Calculated properties

monoclinic ZrO₂(-111) hydroxylated to 4.5 bridged OH groups/nm², surface Zr atom (bonded to 6 O, and to N of the adsorbate; 1.5 Å below the adsorbate-free surface's top heavy atom; one of 2 alike) beside the adsorbed product of the step O-H* + Zr(NEtMe)4 → O-Zr(NEtMe)3* + HNEtMe, coverage = 0.75/nm2 by r²SCAN+rVV10 (remark: the product may have lower forms) => shortest Zr–O bond length 2.08 Å, longest Zr–O bond length 2.31 Å, substrate–adsorbate bond distance d(Zr–N) 2.55 Å